Formula; Space group; Method; Result
K₃NaFeCl₆; C2/m; r2SCAN+U+rVV10; "mean atoms-in-molecules (AIM) basin volume for K 22.0 Å^3; mean atoms-in-molecules (AIM) basin volume for Na 9.0 Å^3; mean atoms-in-molecules (AIM) basin volume for Fe 10.9 Å^3; mean atoms-in-molecules (AIM) basin volume for Cl 34.4 Å^3"
P; Pmna; r2SCAN+rVV10; mean atoms-in-molecules (AIM) basin volume for P 20.9 Å^3
C₁₅H₁₃N₅O₂; Pc; r2SCAN+rVV10; "mean atoms-in-molecules (AIM) basin volume for C 10.0 Å^3; mean atoms-in-molecules (AIM) basin volume for H 5.9 Å^3; mean atoms-in-molecules (AIM) basin volume for O 18.7 Å^3; mean atoms-in-molecules (AIM) basin volume for N 12.6 Å^3"
Sr₂Mg₃In₄; Cmce; DFT-r2SCAN; "mean atoms-in-molecules (AIM) basin volume for Sr 22.1 Å^3; mean atoms-in-molecules (AIM) basin volume for Mg 10.4 Å^3; mean atoms-in-molecules (AIM) basin volume for In 43.7 Å^3"
Y₆Ge₂PS₃; C2/m; DFT-r2SCAN; "mean atoms-in-molecules (AIM) basin volume for Y 15.6 Å^3; mean atoms-in-molecules (AIM) basin volume for Ge 33.0 Å^3; mean atoms-in-molecules (AIM) basin volume for P 30.8 Å^3; mean atoms-in-molecules (AIM) basin volume for S 29.1 Å^3"
La₅NS₄; R-3m; DFT-r2SCAN; "mean atoms-in-molecules (AIM) basin volume for La 22.2 Å^3; mean atoms-in-molecules (AIM) basin volume for N 18.6 Å^3; mean atoms-in-molecules (AIM) basin volume for S 27.6 Å^3"
Rb2AgCl2F2; I4/mmm; DFT-r2SCAN; "mean atoms-in-molecules (AIM) basin volume for Rb 25.5 Å^3; mean atoms-in-molecules (AIM) basin volume for Ag 15.3 Å^3; mean atoms-in-molecules (AIM) basin volume for Cl 33.8 Å^3; mean atoms-in-molecules (AIM) basin volume for F 14.4 Å^3"
RhAuZn2; P4/mmm; DFT-r2SCAN; "mean atoms-in-molecules (AIM) basin volume for Rh 16.7 Å^3; mean atoms-in-molecules (AIM) basin volume for Au 18.7 Å^3; mean atoms-in-molecules (AIM) basin volume for Zn 10.9 Å^3"
CrNi₁₂In₃; P4/mmm; DFT-r2SCAN; "mean atoms-in-molecules (AIM) basin volume for Cr 9.8 Å^3; mean atoms-in-molecules (AIM) basin volume for Ni 11.9 Å^3; mean atoms-in-molecules (AIM) basin volume for In 14.0 Å^3"
KAuI₂Br; I4/mmm; r2SCAN+rVV10; "mean atoms-in-molecules (AIM) basin volume for K 26.9 Å^3; mean atoms-in-molecules (AIM) basin volume for Au 21.9 Å^3; mean atoms-in-molecules (AIM) basin volume for I 47.5 Å^3; mean atoms-in-molecules (AIM) basin volume for Br 39.6 Å^3"
TiMnAl6; P4/mmm; DFT-r2SCAN; "mean atoms-in-molecules (AIM) basin volume for Ti 12.0 Å^3; mean atoms-in-molecules (AIM) basin volume for Mn 17.6 Å^3; mean atoms-in-molecules (AIM) basin volume for Al 14.9 Å^3"
Cs₃Ca₂I₇; I4/mmm; r2SCAN+rVV10; "mean atoms-in-molecules (AIM) basin volume for Cs 43.4 Å^3; mean atoms-in-molecules (AIM) basin volume for Ca 14.0 Å^3; mean atoms-in-molecules (AIM) basin volume for I 56.1 Å^3"
NaAmO₂; I4₁/amd; DFT-r2SCAN; "mean atoms-in-molecules (AIM) basin volume for Na 8.5 Å^3; mean atoms-in-molecules (AIM) basin volume for Am 18.4 Å^3; mean atoms-in-molecules (AIM) basin volume for O 16.1 Å^3"
Fr₄ZnBi₂; C222₁; r2SCAN+rVV10; "mean atoms-in-molecules (AIM) basin volume for Fr 49.5 Å^3; mean atoms-in-molecules (AIM) basin volume for Zn 32.3 Å^3; mean atoms-in-molecules (AIM) basin volume for Bi 62.7 Å^3"
Bi₂AuO₅; P4/ncc; DFT-r2SCAN; "mean atoms-in-molecules (AIM) basin volume for Bi 16.2 Å^3; mean atoms-in-molecules (AIM) basin volume for Au 14.8 Å^3; mean atoms-in-molecules (AIM) basin volume for O 12.2 Å^3"
RbReH₂Cl₈; P-1; r2SCAN+rVV10; "mean atoms-in-molecules (AIM) basin volume for Rb 28.5 Å^3; mean atoms-in-molecules (AIM) basin volume for Re 12.3 Å^3; mean atoms-in-molecules (AIM) basin volume for H 3.7 Å^3; mean atoms-in-molecules (AIM) basin volume for Cl 30.0 Å^3"